Compound; Symmetry; System; Method; Remark; Result
Li2MoO4; R-3; electrons; r²SCAN with spin–orbit coupling; The electrons are so heavy that they may hop rather than move in bands, which the calculation assumes; "Seebeck coefficient at 900 K and a carrier concentration of 1e+18 cm⁻³ -899 uV/K; Seebeck coefficient at 900 K and a carrier concentration of 1e+19 cm⁻³ -701 uV/K; Seebeck coefficient at 900 K and a carrier concentration of 1e+20 cm⁻³ -502 uV/K; Seebeck coefficient at 900 K and a carrier concentration of 1e+21 cm⁻³ -304 uV/K"
Bi3AsSe3; P21/m, no. 11; free carriers (electrons); r²SCAN with spin–orbit coupling; The undoped crystal's own electrons and holes change the coefficient by 10 μV/K or more up to 10¹⁹ per cm³ at 300 K, up to 10¹⁹ at 600 K and up to 10²⁰ at 900 K, and the second set's often at heavier doping and lower temperature too. Those values hang on the gap, and on giving electrons and holes the same relaxation time. r2SCAN usually makes a gap too narrow. HSE06 gives these bands a gap of 0.04 eV; "Seebeck coefficient at 900 K and a carrier concentration of 1e+18 cm⁻³ -63 uV/K; Seebeck coefficient at 900 K and a carrier concentration of 1e+19 cm⁻³ -77 uV/K; Seebeck coefficient at 900 K and a carrier concentration of 1e+20 cm⁻³ -145 uV/K; Seebeck coefficient at 900 K and a carrier concentration of 1e+21 cm⁻³ -85 uV/K"
delta′-NbN; P63/mmc, no. 194; free carriers (electrons); HSE06 with spin–orbit coupling; -; "Seebeck coefficient at 900 K and a carrier concentration of 1e+18 cm⁻³ 20 uV/K; Seebeck coefficient at 900 K and a carrier concentration of 1e+19 cm⁻³ 20 uV/K; Seebeck coefficient at 900 K and a carrier concentration of 1e+20 cm⁻³ 20 uV/K; Seebeck coefficient at 900 K and a carrier concentration of 1e+21 cm⁻³ 16 uV/K"
Zn2SnGeAs4; I-4; electrons; HSE06 with spin–orbit coupling; -; "Seebeck coefficient at 900 K and a carrier concentration of 1e+18 cm⁻³ -340 uV/K; Seebeck coefficient at 900 K and a carrier concentration of 1e+19 cm⁻³ -203 uV/K; Seebeck coefficient at 900 K and a carrier concentration of 1e+20 cm⁻³ -159 uV/K"
Ba3P4; Fdd2, no. 43; free carriers (electrons); HSE06 with spin–orbit coupling; -; "Seebeck coefficient at 900 K and a carrier concentration of 1e+18 cm⁻³ -644 uV/K; Seebeck coefficient at 900 K and a carrier concentration of 1e+19 cm⁻³ -471 uV/K; Seebeck coefficient at 900 K and a carrier concentration of 1e+20 cm⁻³ -277 uV/K; Seebeck coefficient at 900 K and a carrier concentration of 1e+21 cm⁻³ -106 uV/K"
SrLa2Se4; I-42d, no. 122; positive charge carriers (holes); r²SCAN with spin–orbit coupling; -; "Seebeck coefficient at 900 K and a carrier concentration of 1e+18 cm⁻³ 719 uV/K; Seebeck coefficient at 900 K and a carrier concentration of 1e+19 cm⁻³ 521 uV/K; Seebeck coefficient at 900 K and a carrier concentration of 1e+20 cm⁻³ 327 uV/K; Seebeck coefficient at 900 K and a carrier concentration of 1e+21 cm⁻³ 152 uV/K"
β-K2CO3; -; free carriers (electrons); r²SCAN with spin–orbit coupling; -; "Seebeck coefficient at 900 K and a carrier concentration of 1e+18 cm⁻³ -570 uV/K; Seebeck coefficient at 900 K and a carrier concentration of 1e+19 cm⁻³ -373 uV/K; Seebeck coefficient at 900 K and a carrier concentration of 1e+20 cm⁻³ -186 uV/K"
BaHgS2; Pmc21, no. 26; positive charge carriers (holes); HSE06 with spin–orbit coupling; -; "Seebeck coefficient at 900 K and a carrier concentration of 1e+18 cm⁻³ 720 uV/K; Seebeck coefficient at 900 K and a carrier concentration of 1e+19 cm⁻³ 521 uV/K; Seebeck coefficient at 900 K and a carrier concentration of 1e+20 cm⁻³ 326 uV/K; Seebeck coefficient at 900 K and a carrier concentration of 1e+21 cm⁻³ 146 uV/K"
Ag2Sc2TiS6; P-31m, no. 162; free carriers (electrons); HSE06 with spin–orbit coupling; -; "Seebeck coefficient at 900 K and a carrier concentration of 1e+18 cm⁻³ -699 uV/K; Seebeck coefficient at 900 K and a carrier concentration of 1e+19 cm⁻³ -528 uV/K; Seebeck coefficient at 900 K and a carrier concentration of 1e+20 cm⁻³ -332 uV/K; Seebeck coefficient at 900 K and a carrier concentration of 1e+21 cm⁻³ -150 uV/K"
SrLaAuS3; Cmcm, no. 63; free carriers (electrons); r²SCAN with spin–orbit coupling; -; "Seebeck coefficient at 900 K and a carrier concentration of 1e+18 cm⁻³ -580 uV/K; Seebeck coefficient at 900 K and a carrier concentration of 1e+19 cm⁻³ -386 uV/K; Seebeck coefficient at 900 K and a carrier concentration of 1e+20 cm⁻³ -220 uV/K; Seebeck coefficient at 900 K and a carrier concentration of 1e+21 cm⁻³ -105 uV/K"
langasite-type La3Ga5ZrO14; -; free carriers (electrons); HSE06 with spin–orbit coupling; -; "Seebeck coefficient at 900 K and a carrier concentration of 1e+18 cm⁻³ -532 uV/K; Seebeck coefficient at 900 K and a carrier concentration of 1e+19 cm⁻³ -336 uV/K; Seebeck coefficient at 900 K and a carrier concentration of 1e+20 cm⁻³ -156 uV/K"
TiSnGeO6; P-31c; holes; HSE06 with spin–orbit coupling; -; "Seebeck coefficient at 900 K and a carrier concentration of 1e+18 cm⁻³ 834 uV/K; Seebeck coefficient at 900 K and a carrier concentration of 1e+19 cm⁻³ 636 uV/K; Seebeck coefficient at 900 K and a carrier concentration of 1e+20 cm⁻³ 438 uV/K; Seebeck coefficient at 900 K and a carrier concentration of 1e+21 cm⁻³ 246 uV/K"
ZnInGaO4; R3m; electrons; HSE06 with spin–orbit coupling; -; "Seebeck coefficient at 900 K and a carrier concentration of 1e+18 cm⁻³ -459 uV/K; Seebeck coefficient at 900 K and a carrier concentration of 1e+19 cm⁻³ -265 uV/K; Seebeck coefficient at 900 K and a carrier concentration of 1e+20 cm⁻³ -102 uV/K"
Sr3GeO; Imma, no. 74; free carriers (electrons); HSE06 with spin–orbit coupling; -; "Seebeck coefficient at 900 K and a carrier concentration of 1e+18 cm⁻³ -214 uV/K; Seebeck coefficient at 900 K and a carrier concentration of 1e+19 cm⁻³ -331 uV/K; Seebeck coefficient at 900 K and a carrier concentration of 1e+20 cm⁻³ -163 uV/K"
SrAg6F8; R-3, no. 148; positive charge carriers (holes); r²SCAN with spin–orbit coupling; "The undoped crystal's own electrons and holes change the coefficient by 10 μV/K or more up to 10¹⁸ per cm³ at 600 K and up to 10¹⁹ at 900 K, and the second set's often at heavier doping and lower temperature too. Those values, of which some even have their sign reversed, hang on the gap, and on giving electrons and holes the same relaxation time. r2SCAN usually makes a gap too narrow. HSE06 gives these bands a gap of 2.39 eV; The holes are so heavy that they may hop rather than move in bands, which the calculation assumes"; "Seebeck coefficient at 900 K and a carrier concentration of 1e+18 cm⁻³ -629 uV/K; Seebeck coefficient at 900 K and a carrier concentration of 1e+19 cm⁻³ 374 uV/K; Seebeck coefficient at 900 K and a carrier concentration of 1e+20 cm⁻³ 542 uV/K; Seebeck coefficient at 900 K and a carrier concentration of 1e+21 cm⁻³ 349 uV/K"
RbAuI3; C2/m; holes; HSE06 with spin–orbit coupling; -; "Seebeck coefficient at 900 K and a carrier concentration of 1e+18 cm⁻³ 57 uV/K; Seebeck coefficient at 900 K and a carrier concentration of 1e+19 cm⁻³ 436 uV/K; Seebeck coefficient at 900 K and a carrier concentration of 1e+20 cm⁻³ 267 uV/K; Seebeck coefficient at 900 K and a carrier concentration of 1e+21 cm⁻³ 85 uV/K"
Tl2Pt2O7; Fd-3m, no. 227; positive charge carriers (holes); r²SCAN with spin–orbit coupling; The undoped crystal's own electrons and holes change the coefficient by 10 μV/K or more up to 10¹⁹ per cm³ at 900 K, and the second set's often at heavier doping and lower temperature too. Those values hang on the gap, and on giving electrons and holes the same relaxation time. r2SCAN usually makes a gap too narrow. HSE06 gives these bands a gap of 1.70 eV; "Seebeck coefficient at 900 K and a carrier concentration of 1e+18 cm⁻³ 137 uV/K; Seebeck coefficient at 900 K and a carrier concentration of 1e+19 cm⁻³ 495 uV/K; Seebeck coefficient at 900 K and a carrier concentration of 1e+20 cm⁻³ 314 uV/K; Seebeck coefficient at 900 K and a carrier concentration of 1e+21 cm⁻³ 147 uV/K"
Bi2Se2S; R3m, no. 160; free carriers (electrons); r²SCAN with spin–orbit coupling; The undoped crystal's own electrons and holes change the coefficient by 10 μV/K or more up to 10¹⁹ per cm³ at 600 K and up to 10¹⁹ at 900 K, and the second set's often at heavier doping and lower temperature too. Those values hang on the gap, and on giving electrons and holes the same relaxation time. r2SCAN usually makes a gap too narrow. HSE06 gives these bands a gap of 0.38 eV; "Seebeck coefficient at 900 K and a carrier concentration of 1e+18 cm⁻³ -73 uV/K; Seebeck coefficient at 900 K and a carrier concentration of 1e+19 cm⁻³ -129 uV/K; Seebeck coefficient at 900 K and a carrier concentration of 1e+20 cm⁻³ -124 uV/K"
CuAuSe4; P21/m, no. 11; free carriers (electrons); HSE06 with spin–orbit coupling; -; "Seebeck coefficient at 900 K and a carrier concentration of 1e+18 cm⁻³ -169 uV/K; Seebeck coefficient at 900 K and a carrier concentration of 1e+19 cm⁻³ -311 uV/K; Seebeck coefficient at 900 K and a carrier concentration of 1e+20 cm⁻³ -167 uV/K; Seebeck coefficient at 900 K and a carrier concentration of 1e+21 cm⁻³ -76 uV/K"
Ca4Te2SeS; P2/m, no. 10; free carriers (electrons); HSE06 with spin–orbit coupling; -; "Seebeck coefficient at 900 K and a carrier concentration of 1e+18 cm⁻³ -630 uV/K; Seebeck coefficient at 900 K and a carrier concentration of 1e+19 cm⁻³ -432 uV/K; Seebeck coefficient at 900 K and a carrier concentration of 1e+20 cm⁻³ -239 uV/K; Seebeck coefficient at 900 K and a carrier concentration of 1e+21 cm⁻³ -85 uV/K"
Ca2ZnMoO6; P21/c, no. 14; free carriers (electrons); r²SCAN with spin–orbit coupling; -; "Seebeck coefficient at 900 K and a carrier concentration of 1e+18 cm⁻³ -840 uV/K; Seebeck coefficient at 900 K and a carrier concentration of 1e+19 cm⁻³ -641 uV/K; Seebeck coefficient at 900 K and a carrier concentration of 1e+20 cm⁻³ -443 uV/K; Seebeck coefficient at 900 K and a carrier concentration of 1e+21 cm⁻³ -249 uV/K"
Y4Te3Se4; C2/m, no. 12; positive charge carriers (holes); HSE06 with spin–orbit coupling; -; "Seebeck coefficient at 900 K and a carrier concentration of 1e+18 cm⁻³ 735 uV/K; Seebeck coefficient at 900 K and a carrier concentration of 1e+19 cm⁻³ 537 uV/K; Seebeck coefficient at 900 K and a carrier concentration of 1e+20 cm⁻³ 339 uV/K; Seebeck coefficient at 900 K and a carrier concentration of 1e+21 cm⁻³ 145 uV/K"
Na4P4O12·4H2O; P-1, no. 2; positive charge carriers (holes); HSE06 with spin–orbit coupling; The holes are so heavy that they may hop rather than move in bands, which the calculation assumes; "Seebeck coefficient at 900 K and a carrier concentration of 1e+18 cm⁻³ 814 uV/K; Seebeck coefficient at 900 K and a carrier concentration of 1e+19 cm⁻³ 616 uV/K; Seebeck coefficient at 900 K and a carrier concentration of 1e+20 cm⁻³ 417 uV/K; Seebeck coefficient at 900 K and a carrier concentration of 1e+21 cm⁻³ 218 uV/K"
CuInMo2O8; C2/c, no. 15; positive charge carriers (holes); r²SCAN with spin–orbit coupling; The undoped crystal's own electrons and holes change the coefficient by 10 μV/K or more up to 10¹⁹ per cm³ at 600 K and up to 10²⁰ at 900 K, and the second set's often at heavier doping and lower temperature too. Those values, of which some even have their sign reversed, hang on the gap, and on giving electrons and holes the same relaxation time. r2SCAN usually makes a gap too narrow. HSE06 gives these bands a gap of 1.18 eV; "Seebeck coefficient at 900 K and a carrier concentration of 1e+18 cm⁻³ -142 uV/K; Seebeck coefficient at 900 K and a carrier concentration of 1e+19 cm⁻³ -105 uV/K; Seebeck coefficient at 900 K and a carrier concentration of 1e+20 cm⁻³ 191 uV/K; Seebeck coefficient at 900 K and a carrier concentration of 1e+21 cm⁻³ 186 uV/K"
LaF3; Pmmn, no. 59; positive charge carriers (holes); HSE06 with spin–orbit coupling; -; "Seebeck coefficient at 900 K and a carrier concentration of 1e+18 cm⁻³ 865 uV/K; Seebeck coefficient at 900 K and a carrier concentration of 1e+19 cm⁻³ 667 uV/K; Seebeck coefficient at 900 K and a carrier concentration of 1e+20 cm⁻³ 469 uV/K; Seebeck coefficient at 900 K and a carrier concentration of 1e+21 cm⁻³ 276 uV/K"
Ga8BiAs7; F-43m, no. 216; positive charge carriers (holes); r²SCAN with spin–orbit coupling; The undoped crystal's own electrons and holes change the coefficient by 10 μV/K or more up to 10¹⁹ per cm³ at 300 K, up to 10¹⁹ at 600 K and up to 10²⁰ at 900 K, and the second set's often at heavier doping and lower temperature too. Those values, of which some even have their sign reversed, hang on the gap, and on giving electrons and holes the same relaxation time. r2SCAN can close a real gap; "Seebeck coefficient at 900 K and a carrier concentration of 1e+18 cm⁻³ -51 uV/K; Seebeck coefficient at 900 K and a carrier concentration of 1e+19 cm⁻³ 46 uV/K; Seebeck coefficient at 900 K and a carrier concentration of 1e+20 cm⁻³ 179 uV/K; Seebeck coefficient at 900 K and a carrier concentration of 1e+21 cm⁻³ 69 uV/K"
La3AuO6; P2/m; electrons; HSE06 with spin–orbit coupling; -; "Seebeck coefficient at 900 K and a carrier concentration of 1e+18 cm⁻³ -691 uV/K; Seebeck coefficient at 900 K and a carrier concentration of 1e+19 cm⁻³ -493 uV/K; Seebeck coefficient at 900 K and a carrier concentration of 1e+20 cm⁻³ -297 uV/K; Seebeck coefficient at 900 K and a carrier concentration of 1e+21 cm⁻³ -116 uV/K"
Engel's salt (KMgH9C2O10); -; positive charge carriers (holes); HSE06 with spin–orbit coupling; The holes are so heavy that they may hop rather than move in bands, which the calculation assumes; "Seebeck coefficient at 900 K and a carrier concentration of 1e+18 cm⁻³ 808 uV/K; Seebeck coefficient at 900 K and a carrier concentration of 1e+19 cm⁻³ 610 uV/K; Seebeck coefficient at 900 K and a carrier concentration of 1e+20 cm⁻³ 410 uV/K; Seebeck coefficient at 900 K and a carrier concentration of 1e+21 cm⁻³ 206 uV/K"
Hf2TiNi4Sb4; I-42m, no. 121; positive charge carriers (holes); r²SCAN with spin–orbit coupling; The undoped crystal's own electrons and holes change the coefficient by 10 μV/K or more up to 10¹⁸ per cm³ at 600 K and up to 10¹⁹ at 900 K, and the second set's often at heavier doping and lower temperature too. Those values hang on the gap, and on giving electrons and holes the same relaxation time. HSE06 gives these bands a gap of 0.73 eV; "Seebeck coefficient at 900 K and a carrier concentration of 1e+18 cm⁻³ 12 uV/K; Seebeck coefficient at 900 K and a carrier concentration of 1e+19 cm⁻³ 273 uV/K; Seebeck coefficient at 900 K and a carrier concentration of 1e+20 cm⁻³ 329 uV/K; Seebeck coefficient at 900 K and a carrier concentration of 1e+21 cm⁻³ 164 uV/K"
CaBi2Se4; R-3m, no. 166; free carriers (electrons); HSE06 with spin–orbit coupling; -; "Seebeck coefficient at 900 K and a carrier concentration of 1e+18 cm⁻³ -307 uV/K; Seebeck coefficient at 900 K and a carrier concentration of 1e+19 cm⁻³ -275 uV/K; Seebeck coefficient at 900 K and a carrier concentration of 1e+20 cm⁻³ -125 uV/K"
Zn4TeSe2S; I-42m, no. 121; free carriers (electrons); HSE06 with spin–orbit coupling; -; "Seebeck coefficient at 900 K and a carrier concentration of 1e+18 cm⁻³ -395 uV/K; Seebeck coefficient at 900 K and a carrier concentration of 1e+19 cm⁻³ -206 uV/K; Seebeck coefficient at 900 K and a carrier concentration of 1e+20 cm⁻³ -71 uV/K"
baddeleyite TiO2; -; free carriers (electrons); r²SCAN with spin–orbit coupling; -; "Seebeck coefficient at 900 K and a carrier concentration of 1e+18 cm⁻³ -866 uV/K; Seebeck coefficient at 900 K and a carrier concentration of 1e+19 cm⁻³ -668 uV/K; Seebeck coefficient at 900 K and a carrier concentration of 1e+20 cm⁻³ -470 uV/K; Seebeck coefficient at 900 K and a carrier concentration of 1e+21 cm⁻³ -271 uV/K"